Computed values

At the LAK level, SrCa2NSb in P4/mmm (remark: doubtful: the cell and its end members may not have kept one structure) shows an alloy formation enthalpy from the Pm-3m parent compounds Ca3NSb and Sr3NSb of 22.04 meV/atom.